Calculated properties

Formula  Space group  Method  Work function Φ [eV]
(001) TaMo₄Si₃ surface  No. 140  r2SCAN meta-GGA  4.10